Calculated properties

optB88-vdW run on Mo3 Se4 Ta1 Te4 in P1, no. 1, V_Se⁰ defect (site 2 of 4), 24 atoms per supercell, pure elements as reference (remark: doubtful: it includes the strain energy of another functional's geometry) finished: E_f = 2.6 eV
PBEsol run on As8 Ga3 In5 in P3m1, no. 156, As_Ga⁰ defect, 32 atoms per supercell, pure elements as reference finished: E_f = 1.6 eV
r2SCAN run on Ag2 Pd1 Pt5 in C2/m, no. 12, Pd_Ag⁰ defect, 32 atoms per supercell, pure elements as reference finished: E_f = -0.1 eV
PBEsol run on Ge1 Nb1 Ti1 in P6̄2m, no. 189, V_Ge⁰ defect (6-fold site), 27 atoms per supercell, pure elements as reference finished: E_f = 2.4 eV
PET-OMat-S (machine-learned potential) run on Bi3 Si1 Te4 Y8 in R3̄m, no. 166, V_Te⁰ defect (site 2 of 2), 32 atoms per supercell, pure elements as reference finished: E_f = 3.7 eV
r2SCAN+D3(BJ) run on Mo2 S8 Sn1 W1 in P6̄m2, no. 187, S_Mo⁰ defect, 48 atoms per supercell, pure elements as reference finished: E_f = 6.5 eV
r2SCAN run on Mg3 Pt1 Si2 Y3 in P6̄2m, no. 189, Pt_Mg⁰ defect, 27 atoms per supercell, pure elements as reference finished: E_f = -0.8 eV
HSE06+D3(BJ) run on Pt2 S2 Se4 Ti1 in P3̄m1, no. 164, V_Ti⁰ defect, 36 atoms per supercell, pure elements as reference (remark: doubtful: it includes the strain energy of another functional's geometry) finished: E_f = 8.3 eV
PBEsol run on Rh4 Sc5 Sn1 in P4/mmm, no. 123, Rh_Sc⁰ defect (site 3 of 3), 40 atoms per supercell, pure elements as reference (remark: doubtful) finished: E_f = 1.4 eV
HSE06 run on Br4 Hg1 Na2 in Cmmm, no. 65, Hgᵢ⁰ defect, 28 atoms per supercell, pure elements as reference (remark: doubtful: it includes the strain energy of another functional's geometry) finished: E_f = 0.7 eV
HSE06 run on Pt1 S2 Se2 Sn1, V_Sn⁰ defect in a sheet, 36 atoms per supercell, pure elements as reference finished: E_f = 3.7 eV
PET-OMAD-S (machine-learned potential) run on Ge7 Si6 Sn3 in Cm, no. 8, Si_Ge⁰ defect (site 1 of 7), 48 atoms per supercell, pure elements as reference finished: E_f = 0.1 eV
r2SCAN+D3(BJ)-ATM run on In3 Mg1 Pd4 in I4/mmm, no. 139, Pd_Mg⁰ defect, 32 atoms per supercell, pure elements as reference finished: E_f = 0.9 eV
PET-OMat-S (machine-learned potential) run on Fe3 Mn1 N4 in I4̄2m, no. 121, Mn_Fe⁰ defect (site 2 of 2), 32 atoms per supercell, pure elements as reference finished: E_f = -0.4 eV
LDA run on Mn1 Ni1 Zn6 in P4/mmm, no. 123, V_Zn⁰ defect (site 2 of 2), 32 atoms per supercell, pure elements as reference (remark: doubtful: it includes the strain energy of another functional's geometry) finished: E_f = 2.0 eV
r2SCAN+D3(BJ) run on Na2In2SiS6 in Cc, neutral Na vacancy (5-fold site), 44-atom cell, from the pure elements (remark: doubtful: it includes the strain energy of another functional's geometry) finished: E_f = 4.2 eV
MACE-MPA-0 (machine-learned potential) run on Bi1 Ca4 O1 Pt1 in I4mm, no. 107, V_Bi⁰ defect, 35 atoms per supercell, pure elements as reference finished: E_f = 2.5 eV
LDA run on Mg2 Sc1 Zn9 in C2/m, no. 12, V_Mg⁰ defect, 36 atoms per supercell, pure elements as reference (remark: doubtful: it includes the strain energy of another functional's geometry) finished: E_f = 1.4 eV
PET-OMat-S (machine-learned potential) run on Fe1 Ni14 Si1 in P4/mmm, no. 123, V_Ni⁰ defect (site 1 of 5), 32 atoms per supercell, pure elements as reference finished: E_f = 1.4 eV
rev-vdW-DF2 run on Cu1 Ni4 Ta1 in F4̄3m, no. 216, V_Cu⁰ defect, 24 atoms per supercell, pure elements as reference (remark: doubtful: it includes the strain energy of another functional's geometry) finished: E_f = 1.9 eV
r2SCAN+SOC run on Ge2 La1 Mg1 Pt1 in I4̄m2, no. 119, La_Mg⁰ defect, 25 atoms per supercell, pure elements as reference finished: E_f = 1.2 eV
HSE06 run on YTi2Rh2 in I4/mmm, neutral Y vacancy, 25-atom cell, from the pure elements (remark: doubtful: it includes the strain energy of another functional's geometry) finished: E_f = 3.8 eV
rVV10 run on TaSn2SSe5 in P3m1, neutral Se vacancy (site 4 of 5), 36-atom cell, from the pure elements finished: E_f = 1.0 eV
PBEsol run on La1 Ni2 O4 in I4₁/a, no. 88, V_O⁰ defect, 28 atoms per supercell, pure elements as reference (remark: doubtful) finished: E_f = 3.1 eV